Cs1 F6 Hg1 Li1 in No. 149 by DFT (PBEsol) => unit-cell parameter a 5.455 Å, c lattice constant 6.487 Å, crystal density 4.513 g/cm³, average nearest-neighbor distance ⟨d_NN⟩ 2.146 Å, minimum nearest-neighbour distance 2.042 Å
MgZr3N in Pm-3m, As substituting for N, 1 in 8 by DFT (r2SCAN) => unit-cell parameter a 4.589 Å, doped-site bond distance d_avg, averaged over the 6 nearest neighbours 2.493 Å, ΔV/V (per-atom volumes) 4.718 %
Cd2 Mg1 S5 Zn2 in No. 44 by hybrid DFT (HSE06) => unit-cell parameter a 3.985 Å, unit cell dimension b 3.987 Å, c lattice constant 28.46 Å, crystal density 3.967 g/cm³, average nearest-neighbor distance ⟨d_NN⟩ 2.434 Å, minimum nearest-neighbour distance 2.373 Å
Ge2 Mn1 V1 Zr2 in No. 115 by DFT (PBEsol) (remark: doubtful) => unit-cell parameter a 3.701 Å, c lattice constant 7.068 Å, crystal density 7.438 g/cm³, average nearest-neighbor distance ⟨d_NN⟩ 2.598 Å, minimum nearest-neighbour distance 2.534 Å
N1 Ti1 Zr1 in No. 59, P-on-N substitution, 1 out of 8 by DFT (r2SCAN) => unit-cell parameter a 3.245 Å, unit cell dimension b 4.199 Å, c lattice constant 6.626 Å, doped-site bond distance d_avg, averaged over the 6 nearest neighbours 2.359 Å, ΔV/V (per-atom volumes) 4.061 %
Pt3 Ru5 in No. 35 by DFT (r2SCAN) => unit-cell parameter a 5.474 Å, unit cell dimension b 8.743 Å, c lattice constant 4.734 Å
Co2 Pd3 in No. 166 by DFT (r2SCAN) => unit-cell parameter a 2.693 Å, c lattice constant 32.24 Å, crystal density 10.75 g/cm³, average nearest-neighbor distance ⟨d_NN⟩ 2.558 Å, minimum nearest-neighbour distance 2.445 Å
Ag3 Ba5 in No. 69 by DFT (r2SCAN) => unit-cell parameter a 12.47 Å, unit cell dimension b 12.47 Å, c lattice constant 17.02 Å
P1 W3 in No. 121, Se-on-P substitution, 25% Se doping by DFT (r2SCAN) => unit-cell parameter a 9.871 Å, c lattice constant 4.857 Å, doped-site bond distance d_avg, averaged over the 8 nearest neighbours 2.534 Å, ΔV/V (per-atom volumes) 1.699 %
Ga6 S1 Se3 Te2 in No. 8 by r2SCAN+D3(BJ) => unit-cell parameter a 16.72 Å, unit cell dimension b 3.855 Å, c lattice constant 10.08 Å, crystal density 5.022 g/cm³, average nearest-neighbor distance ⟨d_NN⟩ 2.449 Å, ∠(a, c) of the conventional cell 106.4 °
Ti4C3Bi in R-3m by DFT (r2SCAN) => unit-cell parameter a 3.175 Å, c lattice constant 35.99 Å
Al4 Co2 Cu1 Ni1 in No. 25, Pt-on-Co substitution (site 2 of 2), 1 out of 8 by DFT (r2SCAN) => unit-cell parameter a 2.846 Å, unit cell dimension b 4.093 Å, c lattice constant 8.216 Å, doped-site bond distance d_avg, averaged over the 8 nearest neighbours 2.547 Å, ΔV/V (per-atom volumes) 1.741 %
Al8 As3 Sb5 in No. 6, Bi-on-Sb substitution (site 2 of 4), 1 out of 20 by hybrid DFT (HSE06) => unit-cell parameter a 5.978 Å, unit cell dimension b 8.472 Å, c lattice constant 8.482 Å, doped-site bond distance d_avg, averaged over the 4 nearest neighbours 2.711 Å, ΔV/V (per-atom volumes) 0.267 %
ThCr2Si2-type RbCo2Se2 by DFT (r2SCAN) => unit-cell parameter a 3.840 Å, c lattice constant 14.87 Å, crystal density 5.473 g/cm³, average nearest-neighbor distance ⟨d_NN⟩ 2.662 Å, minimum nearest-neighbour distance 2.456 Å
Br1 I1 Li2 in No. 8 by hybrid DFT (HSE06) => unit-cell parameter a 14.36 Å, unit cell dimension b 4.348 Å, c lattice constant 7.503 Å
Au4 In3 Sb1 in No. 25, Hg-on-Au substitution (next to 2 Au, 3 In and 4 Sb), 6.25% Hg doping by DFT (r2SCAN) => unit-cell parameter a 3.941 Å, unit cell dimension b 4.136 Å, c lattice constant 10.71 Å, doped-site bond distance d_avg, averaged over the 9 nearest neighbours 3.084 Å, ΔV/V (per-atom volumes) 1.414 %